calcio-olivine (C2S) by r2SCAN+D3(BJ) -> static k value 7.5
caesium dichloroiodide (CsICl₂) (P6₃/mmc), same cell size and shape as RbICl₂ by r²SCAN -> static k value 4.6
RbKLi₂Se₂ (P4mm) by PBEsol+D3(BJ)-ATM -> static k value 7.8
BaSrLa₄Mg₂O₁₀ (I422) by r2SCAN+D3(BJ)-ATM -> static k value 45.3